We ran transition-state theory on rev-vdW-DF2//r2SCAN+rVV10 on the reaction C11H19O2* + H2O → Hthd + OH* at a full inhibitor layer of 2,2,6,6-tetramethyl-3,5-heptanedione (enol) (bound by Hthd + OH* → C11H19O2* + H2O; 1.4 per nm²) on amorphous SiO2 surface bearing 4.1 OH groups per nm² (supercell area 1.45 nm², p_gas = 10 Pa) (remark: r2SCAN+rVV10 missed its lab check on layers' densities and losses; one patch of a glass that a learned potential made; the loss may only thin the layer; the reference surface relaxed to a lower form; the slab has a lower form) and found that its log10 of the net turnover frequency in s⁻¹ at 150 °C, neglecting competing reactions is -8.6, its log10 of the net turnover frequency in s⁻¹ at 250 °C, neglecting competing reactions is -6.9, its log10 of the net turnover frequency in s⁻¹ at 350 °C, neglecting competing reactions is -5.7 and its log10 of the net turnover frequency in s⁻¹ at 450 °C, neglecting competing reactions is -4.9. When the gas-phase dissociative electron attachment e⁻ + TaCl3(NMe2) → TaCl2(NMe2) + Cl⁻ is calculated with ωB97M-V//ωB97X-D3(BJ) (remark: not checked against measurements; a ground state's spin is unsure; spin-contaminated), the thermochemical threshold Eth(0 K) is 0.97 eV. We ran DD-PBE0 on H_i defect in amorphous In-Sn oxide, cation ratio In:Sn = 9:1 (N = 153 atoms, sample 5, EF − E_CBM = 0, with respect to ½H2) (remark: a learned potential made the glass; not checked against measurements) and found that its formation energy E^f[X^q] of the lowest-energy site, q = +1 is -1.16 eV, its energy of formation at the most favourable site (charge -1, only the hydride included at -1) is 1.34 eV and its formation energy E_f at the most favorable site for OH with two neighboring trapped electrons at charge -1 is 0.72 eV. We ran HSE06 ΔSCF on r2SCAN+rVV10 geometries on a Ti atom (bonded to 4 Br, and to 3 O of the surface) of intact adsorbed TiBr4 on hydroxylated α-Al2O3(0001), with 15.3 bridging OH per nm² (coverage 0.73 per nm²) (remark: not checked against measurements; less sure, as electrons probably drifted into a level that the hole pulls down; less sure for a transition metal in a compound) and found that its Ti 2p3/2 chemical shift referenced to the titanium atom bonded to 4 Br in the free TiBr4 molecule is -2.19 eV. When the reaction SiH2N(CH3)2* → N(CH3)2* + SiH2* on Si-terminated tetragonal MoSi2(112) is calculated with optB88-vdW//rev-vdW-DF2 (remark: not checked against measurements), the reaction energy with each species adsorbed separately is 0.08 eV. We ran r2SCAN on layered h-Al0.75Sc0.25N (constrained flat) with 18.8 cat.% Zn and charge-compensating nitrogen vacancies (6.25% of N sites) (zero stress, one Al27Sc12Zn9N45 special quasirandom structure (SQS)) (remark: not checked against measurements) and found that its energy relative to the wurtzite phase is 58.0 meV per formula unit. When HfN in Fm-3m (under (001)[110] shear, all other stress components relaxed) is calculated with r2SCAN, the strain energy at 1.4% shear strain is 0.9 meV per atom, the strain energy at 3.5% shear strain is 5.9 meV per atom, the strain energy at 7% shear strain is 23.8 meV per atom, the strain energy at 10.5% shear strain is 53.9 meV per atom, the strain energy at 14% shear strain is 96.5 meV per atom and the strain energy at 17.5% shear strain is 151.3 meV per atom. We ran rev-vdW-DF2 on CH3CHCH2 on the Al/Rh-terminated (110) surface of RhAl (remark: this method missed its lab check on binding energies) and found that its Gibbs free energy change on adsorption (harmonic) at 200 °C and 10 Pa is 0.26 eV, its Gibbs free energy change on adsorption (harmonic) at 300 °C and 10 Pa is 0.52 eV and its Gibbs free energy change on adsorption (harmonic) at 400 °C and 10 Pa is 0.77 eV. We ran HSE06 on r2SCAN geometries on an In atom (bonded to 5 O; to 6 O without the defect; 3.80 Å from the defect) at interstitial H (charge +1; as a hydroxyl; nearest metals Zn at 2.6 Å, Zn at 2.6 Å, In at 2.8 Å, In at 2.9 Å and Ga at 3.2 Å) in amorphous InGaZnO4 of low density (5.24 g/cm³) (remark: such values missed their lab check, which had only other elements; a learned potential made the glass) and found that its quadrupole coupling constant C_Q of ¹¹⁵In is 379 MHz. We ran PBE0-D3(BJ) on the gas-phase reaction SiMe3Cl + NH3 → SiMe2Cl(NH2) + CH4 and found that its absolute wavenumber of the transition state's imaginary normal mode is 1196 1/cm, its internuclear distance of the partially broken N-H bond in the activated complex is 1.394 Å, its internuclear distance of the partially broken Si-C bond in the activated complex is 2.255 Å, its internuclear distance of the partially formed C-H bond in the activated complex is 1.296 Å and its internuclear distance of the partially formed Si-N bond in the activated complex is 1.911 Å. We ran r2SCAN on rescaled PBEsol geometries on a free-standing 0.46 nm diameter [2-1-10] nanowire of Co in P63/mmc (4 atoms per repeat) (remark: not checked against measurements) and found that its excess energy with respect to bulk at 0 K is 1.530 eV per atom and its surface excess energy based on nominal area at 0 K is 2.70 J/m². We ran LAK on r2SCAN geometries on a Zn atom (bonded to 4 O; 3.16 Å from the defect) at interstitial H (charge -1; as a hydroxyl; nearest metals Ga at 2.5 Å, Zn at 2.6 Å, Zn at 2.6 Å, In at 2.6 Å and Zn at 2.7 Å) in amorphous In-Ga-Zn oxide (In:Ga:Zn = 1:1:4) (remark: such values missed their lab check; a learned potential made the glass; it may ionize in a larger cell; metals trap two of the electrons, and in HSE06 such forms are almost never as stable as charge +1) and found that its ⁶⁷Zn quadrupolar coupling constant C_Q is 12.6 MHz. When Fe migration by the interstitial mechanism in monoclinic HfO2 in P21/c (path: the lowest for long-range travel, charge +3) is calculated with PBEsol (remark: a change of spin could lower the barrier; not checked against measurements), the Em is 3.24 eV. When Si–O bond cleavage in Si(OSiH3)2Cl-OSiH3 (a cluster model of SiO2) by HF together with H3O⁺ in aqueous solution (3 extra explicit H2O, [preassociated etchant] = 1 M, associative mechanism) is calculated with ωB97M-V/SMD//B3LYP-D4 (remark: this method missed its lab check), the gas-phase electronic component of the free-energy barrier at 25 °C is 15.4 kJ/mol, the continuum solvation correction ΔΔG_solv to the free-energy barrier at 25 °C is -30.2 kJ/mol, the vibrational zero-point term in the activation Gibbs energy at T = 25 °C is 17.1 kJ/mol, the finite-temperature enthalpy correction to the Gibbs free energy barrier (without ZPVE) at 25 °C is -3.1 kJ/mol and the entropic component of the activation free energy (−TΔS, 25 °C) is 69.5 kJ/mol. When Ru(cod)(CO)2 adsorbed on Ru(0001) (cod: 1,5-cyclooctadiene) is calculated with rev-vdW-DF2 (remark: this method missed its lab check), the energy of formation from Ru(s), CH4(g), H2O(g) and H2(g) is 8.62 eV. We ran r2SCAN+rVV10 on polar orthorhombic ZrO2 (space group Pca2_1) with 9.38% of the cations replaced by Al and 9.38% by V (0 GPa, Zr26Al3V3O64 quasirandom supercell, single configuration, single domain, 1-axis on the long axis, 3-axis on the polarization vector as defined from cubic fluorite) (remark: not checked against measurements; the polar phase is strongly distorted; functionals disagree widely) and found that its film piezoelectric modulus d33,f under substrate clamping, along c is -2.38 pm/V. We ran r2SCAN+rVV10//rev-vdW-DF2 on the reaction cyclo[C(CH2CH3)CH2CH2CHCH]* → EtCpH* + H* on Si-terminated CoSi2(111) (EtCpH: 1-ethylcyclopentadiene) (remark: the same calculation in rev-vdW-DF2 missed its lab check) and found that its intrinsic activation energy of the surface step, from the adsorbed reactant is 0.82 eV. We ran PBEsol ΔSCF on HSE06 geometries on an N atom (bonded to 1 Al at 1.90 Å and 3 Ga at 1.95 to 1.96 Å; 5.9 Å into the Al0.25Ga0.75N from the interface at the N face (000-1) of Al0.25Ga0.75N) in a stack of SiO2 on the polar faces of Al0.25Ga0.75N (remark: atoms' shifts narrowly missed their lab check; one small model of the interface) and found that its ΔBE(N 1s) vs. the Al0.25Ga0.75N interior mean is 0.02 eV, its initial-state (IS) term of the N 1s core-level shift (CLS) with the mean line inside the Al0.25Ga0.75N set to zero is 0.02 eV and its ΔBE(N 1s) from final-state screening (vs. Al0.25Ga0.75N interior average) is 0.00 eV. When a tungsten-for-aluminum substitution (W_{Al}) in wurtzite AlN in P63mc (ground-state configuration in each charge state) is calculated with r2SCAN (remark: not checked against measurements), the algebraically smallest eigenvalue of Pij, the elastic dipole tensor, in the +1 charge state with EF at the valence-band edge (positive if the crystal expands) is 6.7 eV, the middle of the three eigenvalues of the elastic dipole P, charge state q = +1, Fermi level pinned at the VBM, P > 0 for expansion is 6.7 eV and the P1 in the +1 charge state for EF = Ev (elastic dipole principal values ordered P1 ≥ P2 ≥ P3, positive for dilatation of the crystal) is 8.5 eV. When O bound to a monovacancy in Cu in Fm-3m (exposed to H2O and H2 at 1 bar each, equilibrium vacancy population, compound formation suppressed) is calculated with RPBE on rescaled r2SCAN geometries (remark: not checked against measurements), the log10 of the equilibrium concentration of dissolved O in atoms per host atom at 100 °C is -38.7, the log10 of the equilibrium concentration of dissolved O in atoms per host atom at 400 °C is -21.8 and the log10 of the equilibrium concentration of dissolved O in atoms per host atom at 800 °C is -13.8. When the gas-phase ion-pair formation e⁻ + WOS → WO⁺ + S⁻ + e⁻ is calculated with B2GP-PLYP-D3(BJ)//ωB97X-D3(BJ) (remark: not checked against measurements; a ground state's spin is unsure), the thermochemical threshold Eth(0 K) is 10.82 eV. We ran PBEsol on Cu-doped Σ3 (112)[1-10] symmetric tilt grain boundary in bcc Mo (1 solute atom per 0.73 nm²) (remark: the same calculation in r2SCAN missed its lab check) and found that its E_seg,min (from a bulk Mo substitutional site, negative if bound) is -0.29 eV. We ran RPBE on the TiC(100)-supported Co_5 cluster (bare support) (before reaction with the surface) (remark: the same calculation in r2SCAN+rVV10 missed its lab check; rests on an intact structure that is metastable against reacting with the surface) and found that its energy of the heaped or upright form less the flat-lying form is -0.46 eV. When a Ga atom (bonded to 5 O; to 6 O without the defect; 2.17 Å from the defect) at an O vacancy holding one H (charge +1; as H on metal; the missing O was bonded to 3 Ga; nearest metals Ga at 1.8 Å, Ga at 2.0 Å, Ga at 2.2 Å, Ga at 3.1 Å and Zn at 3.1 Å) in amorphous In-Ga-Zn oxide (In:Ga:Zn = 1:4:1) is calculated with r2SCAN (remark: such values missed their lab check; a learned potential made the glass), the quadrupole interaction constant C_Q of the ⁷¹Ga nucleus is -21.1 MHz and the quadrupolar asymmetry parameter ηQ is 0.41. When the I2 stacking fault on (0001) in ZnO in P63mc (under 3% tensile strain along the plane's normal, counting the work against that constant stress, repeated every 48 Å) is calculated with TASK on r2SCAN geometries (remark: not checked against measurements), the computed band gap reduction is 0.050 eV, the valence-band offset relative to the perfect crystal (positive when the edge is higher) is 0.026 eV and the ΔEc relative to the perfect crystal (positive = higher in energy) is -0.024 eV. We ran LAK on r2SCAN geometries on an O atom (bonded to 2 In and 1 Ga; 3.82 Å from the defect) at an O vacancy (charge 0; the missing O was bonded to 1 In and 2 Ga; nearest metals In at 1.7 Å, Ga at 1.8 Å, Ga at 2.5 Å, Ga at 3.3 Å and In at 3.4 Å) in amorphous In-Ga oxide (In:Ga = 2:1) (remark: such values missed their lab check; a learned potential made the glass; includes a lasting rearrangement of the glass) and found that its electric quadrupole coupling constant C_Q of the O-17 nucleus is 5.29 MHz. When nickel at a substitutional site (Ni_{Si}) in c-Si (neutral charge state) is calculated with r2SCAN + T-matrix and Boltzmann transport (remark: this method missed its lab check; the change in the bonds probably reaches beyond the atoms calculated; rough, as it's largely extrapolated to long waves; rough, as its electronic state depends on the k-points; rough, as an atom is too loosely held to be harmonic), the lattice thermal conductivity (LTC) with 1 × 10^21 defects/cm^3 at T = 300 K is 8.81 W/m-K. When fluorine at an interstitial site (F_{i}) in zinc-blende GaAs in F-43m is calculated with HSE06 (remark: a lower state may be missing; this method missed its lab check), the highest thermodynamically stable charge state is 1 e and the lowest value of q among the stable charge states is -1 e. We ran r2SCAN on a Ga atom (bonded to 6 O; 3.31 Å from the defect) at interstitial H (charge -1; as H on metal; nearest metals Ga at 1.6 Å, In at 2.5 Å, In at 2.7 Å, Ga at 3.2 Å and Ga at 3.3 Å) in amorphous In-Ga-Zn-O (In:Ga:Zn = 3:2:1) (remark: such values missed their lab check; a learned potential made the glass; usually not the lowest form at this charge; includes a lasting rearrangement of the glass) and found that its quadrupole interaction constant C_Q of the ⁷¹Ga nucleus is 9.8 MHz and its quadrupolar asymmetry parameter ηQ is 0.66. We ran r2SCAN-D4//ωB97X-D3(BJ) on gaseous PH2(iPr) (name: isopropylphosphine) (remark: not checked against measurements) and found that its AIE is 8.46 eV. When the reaction Al(CH3CH(CH2)CH3)(EtCp)* → Al(CH3CH(CH2)CH3)* + (EtCp)* on Al-terminated RuAl(100) is calculated with harmonic transition-state theory on r2SCAN+rVV10//rev-vdW-DF2 (remark: the same calculation in rev-vdW-DF2 missed its lab check on barriers), the log₁₀ of the forward rate constant kf (s⁻¹) at 200 °C is -1.0, the log₁₀ of the forward rate constant kf (s⁻¹) at 300 °C is 1.5, the log₁₀ of the forward rate constant kf (s⁻¹) at 400 °C is 3.3 and the log10 of the reverse reaction rate per site in s⁻¹ at unit coverages and 300 °C is 4.9. When a Cl atom (bonded to Bi; one of 3 alike) of gaseous bismuth trichloride (BiCl3) (free gas-phase molecule) is calculated with r2SCAN ΔSCF on r2SCAN+rVV10 geometries (remark: its lab check passed, but lacked some of these elements), the Cl 2p3/2 ionization potential (IP, relative to vacuum, aligned to one experimental line) is 205.37 eV, the EB(Cl 2p3/2) − EB(Cl 2p3/2, Cl bonded to H in HCl gas) is -2.02 eV, the Cl 2p3/2 CLS in the initial-state approximation, relative to Cl bonded to H in isolated HCl molecules is -0.30 eV and the final-state contribution to the Cl 2p3/2 core-level shift relative to Cl bonded to H in gas-phase HCl is -1.72 eV.